a shorted capacitor of polar (Pca21) Hf0.5Zr0.5O2 (001) between Mo(110) electrodes (8 cation planes thick, ordered alloy, bcc Mo strained to fit the film, abrupt single-domain model, polarization counted from cubic fluorite, with 1/6 O added for each outermost cation at its top interface, polarized toward the top interface) was studied in RPBE on r2SCAN+rVV10 geometries (remark: the same calculation in HSE06 missed its lab check), where its electron barrier (interface that the polarization points away from) equals 1.47 eV, its electron barrier (interface that the polarization points toward) equals 1.37 eV, its hole barrier (interface that the polarization points away from) equals 2.69 eV and its hole barrier (interface that the polarization points toward) equals 2.79 eV.

a (001)-oriented polar orthorhombic Hf0.5Zr0.5O2 film (space group Pca2_1) between two short-circuited RuAl(110) electrodes (6-cation-layer film, cation-ordered, RuAl electrodes (CsCl structure) strained to the film's lattice, monodomain, sharp interfaces, polarization referenced to the cubic fluorite phase) was studied in PBEsol on r2SCAN+rVV10 geometries (remark: the same calculation in HSE06 missed its lab check; the film is so thin that its interfaces distort its middle), where its electron barrier (interface that the polarization points away from) equals 1.37 eV, its electron barrier (interface that the polarization points toward) equals 1.28 eV, its hole barrier (interface that the polarization points away from) equals 2.66 eV and its hole barrier (interface that the polarization points toward) equals 2.75 eV.

a shorted capacitor of wurtzite Al0.67Sc0.33N (0001) on Pt(111) and under Ti-ended TiN(111) (8 cation planes thick, ordered alloy with zigzag chains of the rarer cation, fcc Pt and rock-salt TiN strained to fit the film, abrupt single-domain model, polarized away from the top interface) was studied in LDA on r2SCAN+rVV10 geometries (remark: the same calculation in HSE06 missed its lab check; the top electrode is strained by up to 5.6%), where its electron barrier (interface that the polarization points away from) equals 0.50 eV, its electron barrier (interface that the polarization points toward) equals 1.87 eV, its hole barrier (interface that the polarization points away from) equals 2.39 eV and its hole barrier (interface that the polarization points toward) equals 1.01 eV.

the Rh(111)/w-Al0.67Sc0.33N(0001)/Rh(111) capacitor in short circuit (single-domain ordered-alloy slab with 8 cation planes, minority cations forming zigzag chains, fcc rhodium strained to fit the slab, atomically abrupt interfaces) was studied in HSE06 band edges on the r2SCAN+rVV10 line-up (remark: this method missed its lab check), where its electron barrier (interface that the polarization points away from) equals 2.11 eV, its electron barrier (interface that the polarization points toward) equals 2.17 eV, its hole barrier (interface that the polarization points away from) equals 2.10 eV and its hole barrier (interface that the polarization points toward) equals 2.04 eV.

a short-circuited capacitor of tetragonal P4mm BaTiO3(001) with Ni-terminated NiAl(001) electrodes (film: 17 cation layers, termination: BaO, electrodes: NiAl (CsCl prototype) strained to the film, model: abrupt single-domain) was studied in PBEsol with a finer k-mesh on r2SCAN+rVV10 geometries (remark: the same calculation in HSE06 missed its lab check), where its electron barrier (interface that the polarization points away from) equals 0.53 eV, its electron barrier (interface that the polarization points toward) equals 0.34 eV, its hole barrier (interface that the polarization points away from) equals 1.29 eV and its hole barrier (interface that the polarization points toward) equals 1.48 eV.

an MFM capacitor at 0 V (ferroelectric: Pca21 Hf0.5Zr0.5O2 (111), both electrodes: Ag (111)) (monodomain ordered-alloy ferroelectric 6 cation layers thick, fcc Ag constrained to its in-plane lattice, abrupt interfaces, polarization with respect to Fm-3m fluorite) was studied in RPBE on r2SCAN+rVV10 geometries (remark: the same calculation in HSE06 missed its lab check; the electrode is strained by up to 6.6%; an electrode reconstructed), where its electron barrier (interface that the polarization points away from) equals 1.48 eV, its electron barrier (interface that the polarization points toward) equals 0.84 eV, its hole barrier (interface that the polarization points away from) equals 2.65 eV and its hole barrier (interface that the polarization points toward) equals 3.29 eV.

tetragonal-phase (P4mm) PbTiO3(001) with SrO-terminated SrRuO3(001) top and bottom contacts shorted together (17 cation planes thick, ending in TiO2, cubic perovskite SrRuO3 strained to fit the film, abrupt single-domain model, with Zr in place of all the outermost cations at its top interface, polarized toward the top interface) was studied in HSE06 band edges on the r2SCAN+rVV10 line-up (remark: this method missed its lab check; sensitive to spin; a band edge is near the Fermi level in r2SCAN+rVV10, so carriers may spill into the film), where its electron barrier (interface that the polarization points away from) equals 2.25 eV, its electron barrier (interface that the polarization points toward) equals 0.73 eV, its hole barrier (interface that the polarization points away from) equals 0.62 eV and its hole barrier (interface that the polarization points toward) equals 2.14 eV.

a wurtzite-structured Al0.67Sc0.33N(0001) thin film with boron-terminated ZrB2(0001) top and bottom electrodes shorted together (8 cation layers thick, ordered alloy with zigzag minority-cation chains, AlB2-type ZrB2 strained to match the film, abrupt interfaces, single domain) was studied in TASK on r2SCAN+rVV10 geometries (remark: the same calculation in HSE06 missed its lab check), where its electron barrier (interface that the polarization points away from) equals 1.57 eV, its electron barrier (interface that the polarization points toward) equals 2.77 eV, its hole barrier (interface that the polarization points away from) equals 2.58 eV and its hole barrier (interface that the polarization points toward) equals 1.38 eV.

Within HSE06 band edges on the r2SCAN+rVV10 line-up, tetragonal-phase (P4mm) PbTiO3(001) with SrO-terminated SrVO3(001) top and bottom contacts shorted together (abrupt interfaces, cubic-phase perovskite SrVO3 strained to match a single-domain, TiO2-terminated film of 17 cation planes) (remark: this method missed its lab check; sensitive to spin; carriers spilled into the film in r2SCAN+rVV10, so barriers and fields reflect a pinned band edge, not the interface) is found to have an electron barrier (interface that the polarization points away from) of 1.32 eV, an electron barrier (interface that the polarization points toward) of -0.05 eV, a hole barrier (interface that the polarization points away from) of 1.54 eV and a hole barrier (interface that the polarization points toward) of 2.91 eV.

a short-circuited TiC(001)/KNbO3(001)/TiC(001) heterostructure with KNbO3 in the tetragonal P4mm phase (16 cation planes thick, ending in NbO2 below and KO above, rock-salt TiC strained to fit the film, abrupt single-domain model, polarized away from the top interface) was studied in r2SCAN+rVV10 (remark: the same calculation in HSE06 missed its lab check; the electrode is strained by up to 8.1%; sensitive to the k-mesh; carriers spilled into the film in r2SCAN+rVV10, so barriers and fields reflect a pinned band edge, not the interface), where its electron barrier (interface that the polarization points away from) equals 0.19 eV, its electron barrier (interface that the polarization points toward) equals -0.48 eV, its hole barrier (interface that the polarization points away from) equals 1.78 eV and its hole barrier (interface that the polarization points toward) equals 2.45 eV.

a shorted capacitor of tetragonal (P4mm) PbTiO3 (001) between Cr(001) electrodes (17 cation planes thick, ending in PbO, bcc Cr strained to fit the film, abrupt single-domain model) was studied in HSE06 band edges on the r2SCAN+rVV10 line-up (remark: this method missed its lab check; carriers spilled into the film in r2SCAN+rVV10, so barriers and fields reflect a pinned band edge, not the interface), where its electron barrier (interface that the polarization points away from) equals 0.34 eV, its electron barrier (interface that the polarization points toward) equals 0.50 eV, its hole barrier (interface that the polarization points away from) equals 2.61 eV and its hole barrier (interface that the polarization points toward) equals 2.44 eV.

Within HSE06 band edges on the r2SCAN+rVV10 line-up, the short-circuited Ru(0001)/Pca2_1-Hf0.5Zr0.5O2(111)/Ru(0001) heterostructure (6 cation planes thick, ordered alloy, hcp Ru strained to fit the film, abrupt single-domain model, polarization counted from cubic fluorite, with 1/2 O removed for each outermost cation at its top interface, polarized toward the top interface) (remark: this method missed its lab check) is found to have an electron barrier (interface that the polarization points away from) of 2.17 eV, an electron barrier (interface that the polarization points toward) of 2.00 eV, a hole barrier (interface that the polarization points away from) of 3.58 eV and a hole barrier (interface that the polarization points toward) of 3.74 eV.

a shorted capacitor of wurtzite Al0.67Sc0.33N (0001) between Al(111) electrodes (6 cation planes thick, ordered alloy with zigzag chains of the rarer cation, fcc Al strained to fit the film, abrupt single-domain model) was studied in RPBE on r2SCAN+rVV10 geometries (remark: the same calculation in HSE06 missed its lab check; the film is so thin that its interfaces distort its middle; an electrode reconstructed), where its electron barrier (interface that the polarization points away from) equals 0.80 eV, its electron barrier (interface that the polarization points toward) equals 0.98 eV, its hole barrier (interface that the polarization points away from) equals 2.12 eV and its hole barrier (interface that the polarization points toward) equals 1.94 eV.

a shorted capacitor of tetragonal (P4mm) BaTiO3 (001) between SrO-ended SrRuO3(001) electrodes (17 cation planes thick, ending in TiO2, cubic perovskite SrRuO3 strained to fit the film, abrupt single-domain model) was studied in PBEsol on r2SCAN+rVV10 geometries (remark: the same calculation in HSE06 missed its lab check; a band edge may be pinned at the Fermi level), where its electron barrier (interface that the polarization points away from) equals 0.82 eV, its electron barrier (interface that the polarization points toward) equals 0.18 eV, its hole barrier (interface that the polarization points away from) equals 0.99 eV and its hole barrier (interface that the polarization points toward) equals 1.62 eV.

a Pca2_1 Hf0.5Zr0.5O2(001) ferroelectric capacitor with Si-terminated CoSi2(001) electrodes under short-circuit boundary conditions (ordered-alloy film of 8 cation layers, fluorite-structure CoSi2 strained to the film lattice, monodomain with sharp interfaces, polarization relative to the cubic fluorite phase) was studied in PBEsol in Quantum ESPRESSO on r2SCAN+rVV10 geometries (remark: the same calculation in HSE06 missed its lab check; the electrode is strained by up to 5.1%), where its electron barrier (interface that the polarization points away from) equals 1.33 eV, its electron barrier (interface that the polarization points toward) equals 1.25 eV, its hole barrier (interface that the polarization points away from) equals 2.70 eV and its hole barrier (interface that the polarization points toward) equals 2.78 eV.

a shorted capacitor of wurtzite Al0.67Sc0.33N (0001) between Ti-ended TiB2(0001) electrodes (8 cation planes thick, ordered alloy with zigzag chains of the rarer cation, AlB2-type TiB2 strained to fit the film, abrupt single-domain model) was studied in RPBE on r2SCAN+rVV10 geometries (remark: the same calculation in HSE06 missed its lab check; the electrode is strained by up to 6.8%; sensitive to spin), where its electron barrier (interface that the polarization points away from) equals 0.49 eV, its electron barrier (interface that the polarization points toward) equals 1.56 eV, its hole barrier (interface that the polarization points away from) equals 2.59 eV and its hole barrier (interface that the polarization points toward) equals 1.53 eV.

a shorted capacitor of tetragonal (P4mm) PbTiO3 (001) between Pt(001) electrodes (17 cation planes thick, ending in TiO2, fcc Pt strained to fit the film, abrupt single-domain model, with Nb in place of all the outermost cations at its top interface, polarized away from the top interface) was studied in HSE06 band edges on the r2SCAN+rVV10 line-up (remark: this method missed its lab check), where its electron barrier (interface that the polarization points away from) equals 0.86 eV, its electron barrier (interface that the polarization points toward) equals 1.04 eV, its hole barrier (interface that the polarization points away from) equals 2.08 eV and its hole barrier (interface that the polarization points toward) equals 1.91 eV.

tetragonal-phase (P4mm) PbZr0.5Ti0.5O3(001) with VO2-terminated SrVO3(001) top and bottom contacts shorted together (17 cation planes thick, ending in PbO, ordered alloy, cubic perovskite SrVO3 strained to fit the film, abrupt single-domain model) was studied in RPBE on r2SCAN+rVV10 geometries (remark: the same calculation in HSE06 missed its lab check; sensitive to spin; a band edge is near the Fermi level in r2SCAN+rVV10, so carriers may spill into the film), where its electron barrier (interface that the polarization points away from) equals 1.12 eV, its electron barrier (interface that the polarization points toward) equals 0.00 eV, its hole barrier (interface that the polarization points away from) equals 1.38 eV and its hole barrier (interface that the polarization points toward) equals 2.50 eV.

Within RPBE on r2SCAN+rVV10 geometries, a (001)-oriented polar orthorhombic ZrO2 film (space group Pca2_1) between two short-circuited IrAl(110) electrodes (single-domain film of 8 cation layers, sharp interfaces, IrAl (CsCl structure) strained to the film lattice, P relative to cubic fluorite) (remark: the same calculation in HSE06 missed its lab check; sensitive to the k-mesh) is found to have an electron barrier (interface that the polarization points away from) of 1.71 eV, an electron barrier (interface that the polarization points toward) of 1.83 eV, a hole barrier (interface that the polarization points away from) of 2.25 eV and a hole barrier (interface that the polarization points toward) of 2.13 eV.

the TiC/o-Hf0.5Zr0.5O2/TiC stack in short circuit ((001)-oriented Pca2_1 film, C-terminated (111) electrodes) (8 cation planes thick, ordered alloy, rock-salt TiC strained to fit the film, single domain, polarization counted from cubic fluorite) was studied in RPBE on r2SCAN+rVV10 geometries (remark: the same calculation in HSE06 missed its lab check; an electrode reconstructed; an interface reacted), where its electron barrier (interface that the polarization points away from) equals 1.81 eV, its electron barrier (interface that the polarization points toward) equals 2.02 eV, its hole barrier (interface that the polarization points away from) equals 2.40 eV and its hole barrier (interface that the polarization points toward) equals 2.18 eV.

Within LDA on r2SCAN+rVV10 geometries, a polar tetragonal (P4mm) KNbO3(001) slab between the (001) faces of two short-circuited silver electrodes (17 cation planes thick, ending in KO, fcc Ag strained to fit the film, abrupt single-domain model) (remark: the same calculation in HSE06 missed its lab check; sensitive to the k-mesh; carriers spilled into the film in r2SCAN+rVV10, so barriers and fields reflect a pinned band edge, not the interface) is found to have an electron barrier (interface that the polarization points away from) of 1.57 eV, an electron barrier (interface that the polarization points toward) of 0.93 eV, a hole barrier (interface that the polarization points away from) of -0.06 eV and a hole barrier (interface that the polarization points toward) of 0.59 eV.

a shorted capacitor of tetragonal (P4mm) BaTiO3 (001) between Pt(001) electrodes (17 cation planes thick, ending in BaO, at -1% biaxial strain, fcc Pt strained to fit the film, abrupt single-domain model) was studied in PBEsol on r2SCAN+rVV10 geometries (remark: the same calculation in HSE06 missed its lab check), where its electron barrier (interface that the polarization points away from) equals 0.37 eV, its electron barrier (interface that the polarization points toward) equals 0.79 eV, its hole barrier (interface that the polarization points away from) equals 1.49 eV and its hole barrier (interface that the polarization points toward) equals 1.07 eV.

a shorted capacitor of polar (Pca21) Hf0.5Zr0.5O2 (001) between W(110) electrodes (8 cation planes thick, ordered alloy, bcc W strained to fit the film, abrupt single-domain model, polarization counted from cubic fluorite, with 1 O removed for each outermost cation at its top interface, polarized away from the top interface) was studied in RPBE on r2SCAN+rVV10 geometries (remark: the same calculation in HSE06 missed its lab check), where its electron barrier (interface that the polarization points away from) equals 1.34 eV, its electron barrier (interface that the polarization points toward) equals 1.71 eV, its hole barrier (interface that the polarization points away from) equals 2.83 eV and its hole barrier (interface that the polarization points toward) equals 2.46 eV.

a shorted capacitor of tetragonal (P4mm) BaTiO3 (001) between VN(001) electrodes (17 cation planes thick, ending in BaO, rock-salt VN strained to fit the film, abrupt single-domain model) was studied in spin-polarized r2SCAN+rVV10 on geometries relaxed without spin (remark: the same calculation in HSE06 missed its lab check; carriers spilled into the film in r2SCAN+rVV10, so barriers and fields reflect a pinned band edge, not the interface), where its electron barrier (interface that the polarization points away from) equals -0.40 eV, its electron barrier (interface that the polarization points toward) equals 0.04 eV, its hole barrier (interface that the polarization points away from) equals 2.64 eV and its hole barrier (interface that the polarization points toward) equals 2.19 eV.

(0001)-oriented wurtzite AlN between short-circuited cobalt-terminated CoSi2(001) electrodes (film thickness 8 cation planes, fluorite CoSi2 electrodes strained to the film, sharp interfaces, single domain) was studied in PBEsol with a finer k-mesh on r2SCAN+rVV10 geometries (remark: the same calculation in HSE06 missed its lab check; an electrode reconstructed), where its electron barrier (interface that the polarization points away from) equals 3.05 eV, its electron barrier (interface that the polarization points toward) equals 1.78 eV, its hole barrier (interface that the polarization points away from) equals 1.13 eV and its hole barrier (interface that the polarization points toward) equals 2.40 eV.

Within r2SCAN+rVV10, a shorted capacitor of polar (Pca21) HfO2 (001) between Rh(111) electrodes (8 cation planes thick, fcc Rh strained to fit the film, abrupt single-domain model, polarization counted from cubic fluorite) (remark: the same calculation in HSE06 missed its lab check; the electrode is strained by up to 5.8%) is found to have an electron barrier (interface that the polarization points away from) of 2.55 eV, an electron barrier (interface that the polarization points toward) of 2.96 eV, a hole barrier (interface that the polarization points away from) of 2.46 eV and a hole barrier (interface that the polarization points toward) of 2.05 eV.

the Cu(110)/w-AlN(0001)/Cu(110) capacitor in short circuit (8 cation layers thick, fcc Cu strained to match the film, abrupt interfaces, single domain) was studied in RPBE on r2SCAN+rVV10 geometries (remark: the same calculation in HSE06 missed its lab check), where its electron barrier (interface that the polarization points away from) equals 3.29 eV, its electron barrier (interface that the polarization points toward) equals 2.18 eV, its hole barrier (interface that the polarization points away from) equals 1.02 eV and its hole barrier (interface that the polarization points toward) equals 2.12 eV.

Within r2SCAN+rVV10, (0001)-oriented wurtzite Al0.67Sc0.33N between short-circuited ruthenium-terminated RuAl(001) electrodes (8 cation layers thick, ordered alloy with zigzag minority-cation chains, CsCl-type RuAl strained to match the film, abrupt interfaces, single domain) (remark: the same calculation in HSE06 missed its lab check; the electrode is strained by up to 5.5%) is found to have an electron barrier (interface that the polarization points away from) of 1.42 eV, an electron barrier (interface that the polarization points toward) of 0.78 eV, a hole barrier (interface that the polarization points away from) of 1.73 eV and a hole barrier (interface that the polarization points toward) of 2.37 eV.

a shorted capacitor of polar (Pca21) ZrO2 (001) between Mo-ended MoN(0001) electrodes (8 cation planes thick, NiAs-type MoN strained to fit the film, abrupt single-domain model, polarization counted from cubic fluorite) was studied in spin-polarized r2SCAN+rVV10 on geometries relaxed without spin (remark: the same calculation in HSE06 missed its lab check; the electrode is strained by up to 7.6%), where its electron barrier (interface that the polarization points away from) equals 1.19 eV, its electron barrier (interface that the polarization points toward) equals 1.85 eV, its hole barrier (interface that the polarization points away from) equals 3.22 eV and its hole barrier (interface that the polarization points toward) equals 2.56 eV.

(0001)-oriented wurtzite AlN between short-circuited hafnium-terminated HfN(111) electrodes (8 cation layers thick, rock-salt HfN strained to match the film, abrupt interfaces, single domain) was studied in PBEsol on r2SCAN+rVV10 geometries (remark: the same calculation in HSE06 missed its lab check), where its electron barrier (interface that the polarization points away from) equals 0.37 eV, its electron barrier (interface that the polarization points toward) equals 1.89 eV, its hole barrier (interface that the polarization points away from) equals 3.89 eV and its hole barrier (interface that the polarization points toward) equals 2.36 eV.

a shorted capacitor of polar (Pca21) Hf0.5Zr0.5O2 (001) between NbN(110) electrodes (8 cation planes thick, ordered alloy, rock-salt NbN strained to fit the film, abrupt single-domain model, polarization counted from cubic fluorite) was studied in HSE06 band edges on the r2SCAN+rVV10 line-up (remark: this method missed its lab check), where its electron barrier (interface that the polarization points away from) equals 2.20 eV, its electron barrier (interface that the polarization points toward) equals 0.85 eV, its hole barrier (interface that the polarization points away from) equals 3.55 eV and its hole barrier (interface that the polarization points toward) equals 4.90 eV.

the TiN/o-Hf0.5Zr0.5O2/TiN stack in short circuit ((001)-oriented Pca2_1 film, Ti-terminated (111) electrodes) (8 cation planes thick, ordered alloy, rock-salt TiN strained to fit the film, abrupt single-domain model, polarization counted from cubic fluorite, with 1 O added for each outermost cation at its top interface, polarized away from the top interface) was studied in HSE06 band edges on the r2SCAN+rVV10 line-up (remark: this method missed its lab check; the film became distorted at an interface), where its electron barrier (interface that the polarization points away from) equals 1.88 eV, its electron barrier (interface that the polarization points toward) equals 0.89 eV, its hole barrier (interface that the polarization points away from) equals 3.84 eV and its hole barrier (interface that the polarization points toward) equals 4.83 eV.